DFT results

We ran DFT-r2SCAN on ThCr2Si2-type Ni₂SmAs₂ and found that its atomic volume is 16.3 A^3/atom.
When LiBaMgSiN3 (C2/m) is calculated with r²SCAN+rVV10, the atomic volume is 13.2 A^3/atom.
We ran r²SCAN+U on Fe₁₂SbO₃₂P₇ (P1) and found that its atomic volume is 11.9 A^3/atom.
We ran DFT-r2SCAN on BaThSc2IrGeN (P4/nmm) and found that its atomic volume is 22.4 A^3/atom.
When CsPrRu4SiAs3 (P4mm) is calculated with DFT-r2SCAN, the atomic volume is 21.4 A^3/atom.
We ran DFT-r2SCAN on Al₃Co₄Y₄Lu (Pm) and found that its atomic volume is 19.4 A^3/atom.
When Zn₄Ir₇As₆ (Im3̄m) is calculated with DFT-r2SCAN, the atomic volume is 15.4 A^3/atom.
We ran DFT-HSE06 on Be₃Zn₂Ge₂Si₃N₁₀ (Pmc2₁) and found that its atomic volume is 9.4 A^3/atom.